[BEEF-vdW] tetragonal TiCoSi in #129 (remark: without LO-TO splitting): highest Γ-point phonon frequency = 415 1/cm
[PET-OMat-S (machine-learned potential)] rhombohedral Lu2RuNi3 in #166, -2.4% biaxial strain in the (10-10) plane: cell volume per atom = 14.9 A^3/atom